First-principles data

| Formula | Space group | Theory | Remark | Result |
|---|---|---|---|---|
| Pt7Cu3 | C2 | revPBE | doubtful: it includes the strain energy of another functional's geometry | formation energy per atom -0.06 eV/atom |
| orthorhombic Co1 Pd1 Si2 | Pmc2_1, #26 | SevenNet-l3i5 (machine-learned potential) | - | B_0 158 GPa |